First-principles data

Calculations on HfVS2Se2 [Cm] with optPBE-vdW yield a density of states N(E) averaged over approximately EF ± 0.2 eV of 0.463 states/eV per atom, a spin polarisation near the Fermi level of 83.58 % and a highest spin magnetic moment among all atomic sites of 1.163 μ_B.

Calculations on a substitutional Al impurity at the Ni site (AlNi) in rhombohedral Ir1 Ni1 O6 Sr3 [R-3c, no. 167] (1 of 4 replaced) with PBEsol (remark: doubtful: the moment doesn't fit the electron count, so bands are partly filled on this k-mesh) yield a density of states N(E) averaged over approximately EF ± 0.4 eV of 0.519 states/eV per atom, a spin polarisation near the Fermi level of -1.56 %, a total magnetization of the cell of 3.601 μ_B and a highest spin magnetic moment among all atomic sites of 1.310 μ_B.

Calculations on a substitutional As impurity at the Se site (AsSe) (next to 3 Sb) in monoclinic Ge2 Sb4 Se3 Te5 [Cm, no. 8] (1 of 9 replaced) with r²SCAN+rVV10 yield a substitution energy of 0.57 eV.

Calculations on a neutral Re interstitial (Re_i) in triclinic ordered ReSe0.5Te1.5 [P-1, no. 2] (36-atom host supercell) with r²SCAN+rVV10 yield a largest atomic shift in the host crystal of 0.840 Å.

Calculations on a substitutional Pb impurity at the Tl site (PbTl) in rhombohedral F6 Ta1 Tl1 [R-3, no. 148] (1 of 4 replaced) with TASK yield a total magnetization of the cell of 1 μ_B and a highest spin magnetic moment among all atomic sites of 0.290 μ_B.

Calculations on a substitutional Rh impurity at the Ti site (RhTi) in C11b Ti2Pd (1 of 18 replaced) with r²SCAN+SOC yield a density of states N(E) averaged over approximately EF ± 0.4 eV of 0.801 states/eV per atom.

Calculations on Ag2TeI4 [I4/m] with r²SCAN+rVV10 yield a CBM effective mass of 0.67 mₑ.

With r²SCAN+rVV10, we obtain for orthorhombic Fe1 Mn2 Ni8 Pd1 [Amm2, no. 38] a density of states N(E) averaged over approximately EF ± 0.4 eV of 0.523 states/eV per atom, a spin polarisation near the Fermi level of -38.04 % and a highest spin magnetic moment among all atomic sites of 3.759 μ_B.

With r²SCAN+rVV10, we obtain for a neutral interstitial O atom (O_i) in tetragonal In3 Sc12 Ti1 [P4/mmm, no. 123] (32-atom cell, chemical potentials of the pure elements) an E_form of -6.81 eV.

With HSE06, we obtain for the tetragonal Au1 Hf1 Pd2(110) surface [P4/mmm, no. 123] (t_film = 9.7 Å) a work function φ of 4.51 eV.

With PBEsol, we obtain for a substitutional Ga impurity at the Al site (GaAl) (site 2 of 2) in tetragonal Ag1 Al3 La12 [P4/mmm, no. 123] (1 of 6 replaced) a density of states N(E) averaged over approximately EF ± 0.4 eV of 1.212 states/eV per atom.

With HSEsol, we obtain for tetragonal Ca1 La4 Y1 [P4/mmm, no. 123] a density of states N(E) averaged over approximately EF ± 0.2 eV of 1.116 states/eV per atom.